Simulation summary

- fcc copper, Zn_Cu center, substitution level 1/27: PBE mean distance between the dopant and its 12 nearest neighbours 2.589 Å
- ordered KTa₀.₅Nb₀.₅O₃ (space group Fm3̄m), Na_K center, substitution level 1/8: r²SCAN (remark: doubtful: the cell's symmetry or starting geometry may have kept it from a lower structure) mean distance between the dopant and its 12 nearest neighbours 2.800 Å
- Ta2AgAl5 (space group P4/mmm), Ga substituting for Al (next to 2 Ag, 6 Al and 4 Ta), 1 in 20: PBEsol (remark: doubtful: the cells may differ in a second way, such as a distortion that only some of them made, so their differences needn't come from the stated change) mean distance between the dopant and its 12 nearest neighbours 2.859 Å
- HgIn₂ (space group I4/mmm), Cd_In center, 25% Cd-doped: PBEsol mean distance between the dopant and its 12 nearest neighbours 3.235 Å, lattice volume change on a per-atom basis -3.208 %
- In (indium metal) (space group I4/mmm), Mg_In center, substitution level 1/27: r²SCAN mean distance between the dopant and its 12 nearest neighbours 3.299 Å, lattice volume change on a per-atom basis -0.818 %